rev-vdW-DF2 gives rhombohedral SnTiPtSe$_{6}$ (R3) (remark: doubtful: the cell and its end members may not have kept one structure) an excess enthalpy over a mechanical mixture of R$\bar{3}$ SnPt$_{2}$Se$_{6}$ and R$\bar{3}$ SnTi$_{2}$Se$_{6}$ of 45.83 meV per atom.